Computed values

compound	symmetry	functional	result
FeMoWB₂	No. 44	r2SCAN	modulus of the Fe atomic spin moment with SO coupling 1.73 μB
Mo₂CrTe₄Se₂	No. 160	r2SCAN+rVV10	modulus of the Cr atomic spin moment with SO coupling 2.47 μB
VIrCaO₆	No. 15	r2SCAN	modulus of the Ir atomic spin moment with SO coupling 0.68 μB
Pt₅Pd₂Fe	No. 139	r2SCAN	modulus of the Fe atomic spin moment with SO coupling 3.54 μB; modulus of the Pd atomic spin moment with SO coupling 0.23 μB; modulus of the Pt atomic spin moment with SO coupling 0.35 μB; net spin moment with SOC 5.58 μB per formula unit
ZnIr₄Zr₂Sc	No. 166	r2SCAN	modulus of the Ir atomic spin moment with SO coupling 0.21 μB; net spin moment with SOC 0.72 μB per formula unit
OsLaSr₂O₆	No. 14	r2SCAN	modulus of the Os atomic spin moment with SO coupling 1.35 μB
PaY₃Rb₄S₈	No. 166	r2SCAN+rVV10	modulus of the Pa atomic spin moment with SO coupling 0.99 μB; net spin moment with SOC 1.53 μB per formula unit
VUP	No. 62	r2SCAN	modulus of the U atomic spin moment with SO coupling 0.93 μB; net spin moment with SOC 1.18 μB per formula unit
Na2U2SnSe6	C2/m	r2SCAN+rVV10	modulus of the U atomic spin moment with SO coupling 1.90 μB; net spin moment with SOC 3.78 μB per formula unit
K4ScPu3O8	R-3m	r2SCAN	modulus of the Pu atomic spin moment with SO coupling 4.19 μB; net spin moment with SOC 14.55 μB per formula unit
AmZr2F12	C2/m	r2SCAN	modulus of the Am atomic spin moment with SO coupling 4.35 μB; net spin moment with SOC 4.80 μB per formula unit
V₄CuTe₈	No. 216	r2SCAN+rVV10	modulus of the V atomic spin moment with SO coupling 1.77 μB; net spin moment with SOC 6.89 μB per formula unit
V₂HfO₆	No. 8	r2SCAN+U	modulus of the V atomic spin moment with SO coupling 0.75 μB
PtPd₇Fe₄	No. 2	r2SCAN	modulus of the Fe atomic spin moment with SO coupling 3.38 μB; modulus of the Pd atomic spin moment with SO coupling 0.33 μB; modulus of the Pt atomic spin moment with SO coupling 0.33 μB; net spin moment with SOC 15.65 μB per formula unit
MnRhPtCu	Pmmm	r2SCAN	modulus of the Mn atomic spin moment with SO coupling 3.86 μB
Ir₂MnHf	No. 47	r2SCAN	modulus of the Mn atomic spin moment with SO coupling 3.98 μB